Computed values

| crystal | symmetry | system | functional | remark | result |
|---|---|---|---|---|---|
| Pd at the Ru(0001)/β-Si<sub>3</sub>N<sub>4</sub>(0001) coincidence interface | - | substitutional on Ru (1.2 Å from the interface plane, one solute per 1.58 nm²), 25:3 commensurate cells, misorientation 30°, Si<sub>3</sub>N<sub>4</sub> strains 2.6% and 2.6% | DFT-r2SCAN | not checked against measurements; an idealized interface, with no sites tried inside the Si3N4 | energy of the segregated solute minus that of the solute on a substitutional site in bulk Ru -0.78 eV |
| Si<sub>3</sub>N<sub>4</sub>/GaN(1-100) interface with a nearby nitrogen vacancy | - | 1.3 Å from interface 2 in a-Si<sub>3</sub>N<sub>4</sub>, coordinated by 3 Si | DFT-r2SCAN | one site in one model; a metastable level in HSE06; the glass itself may hold the carrier; the defect moves or rebonds away from this site; not converged with the cell's size; the same calculation in HSE06 missed its lab check | +3/+2 trap level above the GaN valence band edge 1.37 eV; +2/+1 trap level above the GaN valence band edge 1.36 eV |
| gallium at the Σ13 (320)[001] symmetric tilt boundary of face-centered cubic Cu | - | Cu substitutional site, 1.7 Å off the boundary plane, 1 solute/0.69 nm² | DFT-r2SCAN | this method missed its lab check | energy of the segregated solute minus that of the solute on a substitutional site in bulk Cu -0.11 eV |
| niobium metal | Im-3m | Ag dissolved | RPBE on r²SCAN geometries | the same calculation in r2SCAN missed its lab check | equilibrium activation energy for diffusion by the interstitial mechanism, relative to its most stable site 3.85 eV |
| a-Ga-Zn-O (cation ratio Ga:Zn = 1:1) | - | Ga atom (neighbours O at 1.81, 1.85 and 1.86 Å; H at 1.80 Å; nearest metal Zn at 2.86 Å; 1.65 Å from the defect) at an O vacancy holding one H (charge 0; as H on metal; the missing O was bonded to 2 Ga and 1 Zn; nearest metals Ga at 1.7 Å, Ga at 1.9 Å, Zn at 2.3 Å, Zn at 3.0 Å and Zn at 3.3 Å) | LAK on r²SCAN geometries | not checked against measurements; a learned potential made the glass; it may ionize in a larger cell; the isotropic part lacks core polarization; this form is never the stable one in HSE06 | isotropic component of the ⁶⁹Ga hyperfine coupling tensor 881 MHz; principal hyperfine parameter A<sub>ii</sub>(⁶⁹Ga), smallest by absolute value 840 MHz; intermediate-magnitude principal value of the ⁶⁹Ga hyperfine tensor 844 MHz; ⁶⁹Ga hyperfine principal value (largest in magnitude) 959 MHz |
| free-standing Hf<sub>0.5</sub>Zr<sub>0.5</sub>O<sub>2</sub> slab (parent phase: polar orthorhombic Pca21, orientation: (001), cation layers: 6) | - | polar axis c, Hf and Zr in alternate planes, 1×2 cell, with 2 × (OH⁻ added on the positive face and H⁺ added on the negative face), doped with 1 Ta for Hf and 1 N for O per 53 Å² cell, dopants in the outermost cation layer at the polarization's positive face | PBEsol on r²SCAN+rVV10 geometries | not checked against measurements; includes a lasting rearrangement of the host | Ta solution energy with monoclinic TaON as source and monoclinic HfO<sub>2</sub> as sink -0.748 eV per Ta |
| (110) SrTiO<sub>3</sub>/CaTiO<sub>3</sub> perovskite SL | - | 1 and 3 cation planes in turn, stress-free, space group Pcc2, pseudocubic axes a ≤ b | DFT (LDA) | not checked against measurements; the cell is polar, so this may be a frozen ferroelectric's response; omits the quantum motion that keeps real SrTiO3 non-polar | ionic contribution to the polarization based on formal charges 23.0 μC/cm2 |
| titanium | P6<sub>3</sub>/mmc | open ledge with line direction [1-100] on the (0001)-oriented surface, unreconstructed monolayer-high steps modeled by a (11-29) vicinal slab with 6.5 Å terraces, mean value for the two steps that alternate | LDA on rescaled PBEsol geometries | such dipoles came out smaller than the few measured ones | step-induced dipole moment μ per edge repeat (μ > 0 lowers the work function) 0.668 D |
| a-In-Ga-O (cation ratio In:Ga = 2:1) | - | In atom (bonded to 4 O; 3.42 Å from the defect) at an O vacancy holding one H (charge +1; as H on metal; the missing O was bonded to 4 In; nearest metals In at 2.1 Å, In at 2.1 Å, In at 2.4 Å, In at 2.5 Å and Ga at 3.4 Å) | DFT-r2SCAN | such values missed their lab check, which had only other elements; a learned potential made the glass | ¹¹⁵In quadrupole coupling C_Q (eQV_zz/h) -155 MHz; quadrupolar asymmetry 0.50 |
| wurtzite gallium(III) nitride | - | silicon–vacancy complex (Si<sub>Ga</sub>–V<sub>Ga</sub>), N↑ − N↓ equivalent to 1 μB at q = +1 and 2 μB at q = 0 | DFT-r2SCAN | the spin is unsure; may be a broken-symmetry spin state; such barriers missed their lab check, and real ones can be far lower | Marcus activation energy for electron capture by the defect in charge state +1 1.95 eV; Marcus hole-capture barrier, q = 0 0.00 eV |
| aqueous cleavage of the Si-O bond of Si(OH)3-OAs(OH)2 (a cluster model of arsenic-doped oxide) by HF2⁻ with NH4⁺ | - | 3 extra explicit H2O, [preassociated etchant] = 1 M, associative mechanism | ωB97M-V/SMD//B3LYP-D4 | this method missed its lab check; in ωB97M-V/SMD it lies below a neighboring minimum, so is no barrier from that side | TS3 free energy vs. free reactants (Si-O bond rupture, 25 °C) 27.1 kJ mol⁻¹ |
| third intermediate in the aqueous cleavage of the B-N bond of B(NH2)2-NHB(NH2)2 (a cluster model of boron nitride) by water (helped by H3PO4) | - | 3 further explicit waters, etchant at 1 mol/L, associative path; at this point: adduct | ωB97M-V/SMD//B3LYP-D4 | - | Wiberg bond index of the B–N bond to the leaving group 0.69; IAO charge on the central B atom 0.83 e; leaving-nitrogen IAO charge -0.72 e; Wiberg bond index (WBI) for the new B-O bond 0.93 |
| borosilicate glass (BSG) with 4 B atoms per 15 Si atoms (Si<sub>30</sub>B<sub>8</sub>O<sub>72</sub> cell) | - | reaction B-O + HCl → B-Cl + H-O of one molecule with one B-O bond, one representative 1.36 Å B–O bond in a 143° B–O–Si linkage, with 3 O ligands on the attacked B and 1 B and 1 Si on the leaving O | rev-vdW-DF2 on r²SCAN+rVV10 geometries | not checked against measurements; the glass is a bond-switching model | energy of the pre-reaction complex relative to the gas-phase molecule and the bare glass -0.05 eV |
| acid dissociation [Mg(SO<sub>4</sub>)(H<sub>2</sub>O)<sub>5</sub>] ⇌ [Mg(SO<sub>4</sub>)(OH)(H<sub>2</sub>O)<sub>4</sub>]⁻ + H⁺ in water | - | ligand, in any protonation state: sulfate | PBE0-D3(BJ)/SMD//B3LYP-D4 with no outer waters and a literature proton hydration energy | the same calculation in ωB97M-V/SMD missed its lab check; the method's mean absolute error on like measurements is 4.1 log units | −log₁₀ K<sub>a</sub> (T = 25 °C) 16.0 |
| 4H-silicon carbide | - | arsenic–gallium complex (As<sub>Si</sub>–Ga<sub>Si</sub>), lowest-energy configuration for each charge state | DFT-HSE06 | not checked against measurements | change in defect formation energy at -1.5% volumetric strain under hydrostatic deformation, charge state 0 136 meV; change in defect formation energy at +1.5% volumetric strain under hydrostatic deformation, charge state 0 -132 meV; formation enthalpy change of the defect in charge state 0 with -2% equibiaxial strain in the (001) plane 329 meV; formation enthalpy change of the defect in charge state 0 with +2% equibiaxial strain in the (001) plane -313 meV; change in defect formation energy at -1% strain under uniaxial stress along [100] for charge state 0, most favorable orientation 62 meV; change in defect formation energy at +1% strain under uniaxial stress along [100] for charge state 0, most favorable orientation -65 meV |
| amorphous Al2O3 on amorphous In3GaZn2O8 | - | O vacancy (charge 0; 0.4 Å into the amorphous Al2O3 from the interface; nearest its centre are Zn at 1.7 Å, Al at 1.8 Å and Zn at 1.8 Å) in a stack | PBEsol on HSE06 geometries | atoms' shifts narrowly missed their lab check; one small model of the interface | initial-state shift in the 2p binding energy of one zinc atom caused by the defect centered 1.7 Å away 0.85 eV; initial-state shift in the 2p binding energy of one aluminum atom caused by the defect centered 1.8 Å away 0.55 eV; initial-state shift in the 2p binding energy of one zinc atom caused by the defect centered 1.8 Å away 0.68 eV; initial-state shift in the 2p binding energy of one aluminum atom caused by the defect centered 2.3 Å away 0.14 eV; initial-state shift in the 1s binding energy of one oxygen atom caused by the defect centered 2.4 Å away 0.02 eV; initial-state shift in the 1s binding energy of one oxygen atom caused by the defect centered 2.7 Å away 0.31 eV |
| Ta(110) bearing 0.8 terrace Cl per nm² | - | etch step *TaCl2 + *Cl → TaCl3(g) (the Ta is an adatom, and takes Cl from the terrace), 1.23 nm² supercell | transition-state theory on r²SCAN+rVV10 | not checked against measurements; a higher saddle may lie on the way; the products lie above the transition state; the saddle may be that of another motion | log10(k/s⁻¹) for barrier crossing at 25 °C -0.4; log10(k/s⁻¹) for barrier crossing at 250 °C 5.3; log10(k/s⁻¹) for barrier crossing at 600 °C 8.3 |
| melt-quenched amorphous InGaZnO<sub>4</sub> (quench rate 3 K/ps) | - | nearest metal to an H on metal at interstitial H (charge -1) | DFT-r2SCAN | such values missed their lab check; a learned potential made the glass; some sites include a lasting rearrangement of the glass; most sites probably have a lower form | average absolute value of e²qQ/h (C_Q) for ⁶⁷Zn at 16 such sites occupied by zinc 19.9 MHz; smallest magnitude of C_Q = e²qQ/h for ⁶⁷Zn among 16 sites where the species is Zn 5.9 MHz; ⁶⁷Zn NMR quadrupolar coupling magnitude abs(C_Q), highest of 16 Zn sites 36.1 MHz; standard deviation (1σ) of the magnitude of the ⁶⁷Zn quadrupolar coupling constant C_Q over 16 Zn sites 9.9 MHz; mean ⁶⁷Zn abs(C_Q), 6 sites bonded to 4 O and 1 H 20.2 MHz |
| In-Ga-Zn oxide (amorphous, 2:1:1 metal atomic ratio) | - | O atom (bonded to 3 In and 1 Ga; 2.61 Å from the defect) at an O vacancy holding one H (charge -1; as H on metal; the missing O was bonded to 3 In and 1 Zn; nearest metals In at 1.8 Å, In at 2.1 Å, Zn at 2.2 Å, In at 2.3 Å and Ga at 3.2 Å) | DFT-r2SCAN | not checked against measurements; a learned potential made the glass; it may ionize in a larger cell; metals trap two of the electrons, and in HSE06 such forms are almost never as stable as charge +1; without the cell's charged background, about 0.2 eV higher per unit of positive charge; with the core hole its sign may differ | initial-state ΔBE(O 1s) vs. the O mean in the defect-free film -0.17 eV; initial-state O 1s core-level shift (CLS) from the same atom's binding energy in the pristine structure -0.07 eV |
| reaction Co(iPr-amd)2(g) + 4 SiH2I2(g) → CoSi2(s) + 2 SiI4(g) + 4 CH3CCH(g) + 2 CH3CN(g) + 10 H2(g) + N2(g) | - | iPr-amd: N,N'-diisopropylacetamidinate | RPBE//rev-vdW-DF2 | this method missed its lab check, putting depositions too far uphill | ΔE<sub>rxn</sub> (electronic) 9.02 eV; ΔG<sub>rxn</sub> (200 °C, each gas at 1 bar) -2.29 eV; ΔG<sub>rxn</sub> (300 °C, each gas at 1 bar) -4.22 eV; ΔG<sub>rxn</sub> (400 °C, each gas at 1 bar) -6.17 eV |
| amorphous In-Ga-Zn oxide (In:Ga:Zn = 1:3:6) | - | O atom (of a hydroxyl; neighbours Ga at 1.93 Å (which has 4 O), Zn at 2.09 Å (4 O); H at 0.971 Å; 0.97 Å from the defect) at interstitial H (charge +1; as a hydroxyl; nearest metals Ga at 2.5 Å, Zn at 2.6 Å, In at 3.0 Å, Zn at 3.0 Å and Zn at 3.1 Å) | HSE06 ΔSCF on r²SCAN geometries | a learned potential made the glass; without the cell's charged background, about 0.2 eV higher per unit of positive charge | ΔBE(O 1s) relative to the O mean in the defect-free film 2.15 eV |
| Be/Hf co-doped rocksalt GaN with 8.33% Be and 8.33% Hf on the cation sites | - | 0 GPa, Ga<sub>40</sub>Be<sub>4</sub>Hf<sub>4</sub>N<sub>48</sub> quasirandom supercell, single configuration | r²SCAN+rVV10 | - | volume/cation 19.14 Å3 |
| the reactant complex of the gas-phase protolysis Al(CH3O)F2 + CH3OH → Al(CH3O)2F + HF | - | singlet | PBE0-D3(BJ)//ωB97X-D3(BJ) | not checked against measurements | 298 K enthalpy referenced to the isolated reactants -123.5 kJ mol⁻¹ |
| the intermediate in the aqueous oxidation of the Si-Si bond of Si(OH)3-SiH2BH3⁻ (a cluster model of boron-doped silicon) by HO2⁻ | - | 3 further explicit waters, etchant at 1 mol/L, multistep oxidation; at this point: adduct | B3LYP-D4/C-PCM | continuum solvation is poor at so high a charge | Si–Si distance to the leaving group 2.376 Å |